R-3m GeSb2Te4(0001) on I-42m Zr3GeO8(001); r2SCAN+rVV10 with HSE06 band edges; valence offset (film less substrate) 3.95 eV; conduction offset (film less substrate) -1.54 eV
C2/m Y$_{2}$Si$_{2}$O$_{7}$(110)/R$\bar{3}$m RbHoS$_{2}$(0001) heterointerface; r2SCAN+rVV10 with HSE06 band edges (remark: 4f levels left out); valence offset (film less substrate) -5.24 eV; conduction offset (film less substrate) -1.77 eV
P31c Si$_{3}$N$_{4}$(10$\bar{1}$0)/Pmc2$_{1}$ AlGaN$_{2}$(100) [wurtzite (11-20)] heterointerface; r2SCAN+rVV10 with HSE06 band edges; valence offset (film less substrate) 0.605 eV; conduction offset (film less substrate) 2.36 eV
tetragonal K2PtCl4(001)/rhombohedral Al2O3(01-12) heterointerface; r2SCAN+rVV10 with HSE06 band edges; valence offset (film less substrate) 1.02 eV; conduction offset (film less substrate) -4.10 eV
P6$_{3}$mc ZnO(11$\bar{2}$0)/F$\bar{4}$3m CuCl(110) heterointerface; r2SCAN+rVV10 with HSE06 band edges; valence offset (film less substrate) -1.59 eV; conduction offset (film less substrate) -1.43 eV
Fm$\bar{3}$m Ar(100)/Pa$\bar{3}$ FeS$_{2}$(100) heterointerface; r2SCAN+rVV10 with HSE06 band edges; valence offset (film less substrate) -5.06 eV; conduction offset (film less substrate) 3.12 eV
Fm$\bar{3}$m CaF$_{2}$(110)/Pnnm CaBr$_{2}$(110) heterointerface; r2SCAN+rVV10 with HSE06 band edges; valence offset (film less substrate) -0.856 eV; conduction offset (film less substrate) 2.75 eV
P4/nmm BaHCl(001)/I$\bar{4}$2m Ag$_{2}$BaGeS$_{4}$(001) heterointerface; r2SCAN+rVV10 with HSE06 band edges; valence offset (film less substrate) -1.09 eV; conduction offset (film less substrate) 1.72 eV
Fm$\bar{3}$m LiBr(100)/I$\bar{4}$2d CuGaS$_{2}$(110) heterointerface, lattice match 3; r2SCAN+rVV10 with HSE06 band edges; valence offset (film less substrate) -1.91 eV; conduction offset (film less substrate) 2.04 eV
P21/c Bi2O3(010) on P2/c GdTaO4(001); r2SCAN+rVV10 with HSE06 band edges (remark: 4f levels left out); valence offset (film less substrate) 1.32 eV; conduction offset (film less substrate) -1.22 eV
cubic NaF(100)/tetragonal K2PtCl4(111) heterointerface, coincidence cell 2; r2SCAN+rVV10 with HSE06 band edges; valence offset (film less substrate) -2.71 eV; conduction offset (film less substrate) 3.05 eV
Fm$\bar{3}$m LiH(100)/Fd$\bar{3}$m Si(100) heterointerface; r2SCAN+rVV10 with HSE06 band edges; valence offset (film less substrate) -1.70 eV; conduction offset (film less substrate) 1.15 eV